[r2SCAN+rVV10] bare (111) face of platinum, reaction Ru(tmm)(CO)3 → Ru(tmm)(CO)2* + CO* (Ru(tmm)(CO)3 = tricarbonyl(trimethylenemethane)ruthenium) at a full inhibitor layer of aniline (bound by aniline → aniline*; 1.8 per nm²), less one molecule per cell,, slab cell with a surface area of 1.67 nm²: reacting Ru-C distance at the transition state = 2.70 Å, reacting Ru-Pt distance at the transition state = 2.62 Å, reacting C-Pt distance at the transition state = 1.86 Å
[HSE] oxygen vacancy (V_O) close to the interface between amorphous SiO₂ and amorphous InGaZnO₄ (model 2), at a depth of 2.3 Å in amorphous InGaZnO₄ from interface 1, with 1 Ga, 1 In and 1 Zn nearest neighbors (remark: one site in one model): net spin moment (charge state 0) = 0.00 μB, shortest distance across the vacancy, Ga-In (charge state 0) = 2.63 Å
[r2SCAN+rVV10] tricarbonyl(1,3-cyclohexadiene)ruthenium adsorbed on Ru(0001), with a quarter layer of O in hcp hollows (2×2), molecular adsorbate, areal density 0.99 nm⁻² (remark: not checked against measurements): adsorption energy (negative if bound) = -3.80 eV
[ωB97M-V//r2SCAN+rVV10] H₂ on an amorphous SiO₂ film surface with [OH] = 4.1 nm⁻², molecular adsorbate, areal density 0.69 nm⁻² (remark: the same calculation in r2SCAN+rVV10 missed its lab check; one small patch, and a learned potential made the glass; the surface is metastable, as it has a lower form): adsorption energy (negative if bound) = -0.12 eV
[r2SCAN+rVV10] methanol adsorbed on clean TiN(100), molecular adsorbate, areal density 0.86 nm⁻² (remark: the program warned about an electronic state): net Bader charge on the adsorbate = -0.02 e, work function change on adsorption = -0.42 eV
[LC-ωPBE-D3(BJ)/SMD//B3LYP-D4 with no outer waters] the aqueous equilibrium [GeF4(OH)(H2O)]⁻ + HF ⇌ [GeF5(H2O)]⁻ + H2O (remark: not checked against measurements, and ωB97M-V/SMD's mean absolute error on binding constants is 8.1 log units): log10 of the equilibrium constant at 25 °C = 7.0
[PBEsol on r2SCAN geometries] MoSi2 (space group I4/mmm), slip by 1/2[1-11] on (110), between atomic planes 2.26 Å apart (remark: not checked against measurements): unstable stacking fault energy (also relaxed sideways) = 2074 mJ/m²
[GGA-PBEsol] migration of oxygen in the plane of the coincidence interface between Cu(111) and the N-terminated (111) face of TiN, domain-matched at 4:3 surface unit cells, 30° twist, TiN carrying strains of -2.4% and -2.4% (remark: the same calculation in r2SCAN missed its lab check; an idealized interface): energy of the substitutional O above the most stable state of O there = 0.00 eV, energy of the interstitial O above the most stable state of O there = 0.30 eV
[HSE] monoclinic ZrO₂, H–F defect pair (Hᵢ–Fᵢ), most stable configuration of each charge state (remark: the pair may not be bound; not checked against measurements): lowest principal value of the elastic dipole (positive if it expands the crystal) (charge -2, Fermi level at the valence band top) = 1.2 eV, middle principal value of the elastic dipole (positive if it expands the crystal) (charge -2, Fermi level at the valence band top) = 5.6 eV, highest principal value of the elastic dipole (positive if it expands the crystal) (charge -2, Fermi level at the valence band top) = 8.8 eV
[RPBE//rev-vdW-DF2] SiCl₂I₂ adsorbed on the (110) facet of Mo₃Si with Si as the terminating layer (remark: the same calculation in rev-vdW-DF2 missed its lab check): adsorption energy (negative if bound) = -0.61 eV, formation energy (against HCl(g), SiH4(g), HI(g) and H2(g)) = -3.10 eV
[HSE06 on r2SCAN geometries] amorphous ternary oxide containing gallium and zinc in a mole ratio of 5 to 1, Ga atom (bonded to 4 O at 1.80 to 1.89 Å) (the higher in coupling of 2 such), melt-quench model no. 2, without defects (remark: such values missed their lab check; a learned potential made the glass): quadrupole coupling C_Q of ⁷¹Ga = -15.6 MHz
[PBEsol ΔSCF on r2SCAN+rVV10 geometries] clean NiAl(110), C atom (bonded to 2 F, and to Ni of the surface) of intact adsorbed CF2, at a coverage of 1.08/nm² (remark: not checked against measurements; at best metastable, as a reacted form is lower): core-level C 1s binding-energy shift (relative to C bonded to 2 F in gaseous CF2, after adding the adsorbate-free surface's work function) = -6.06 eV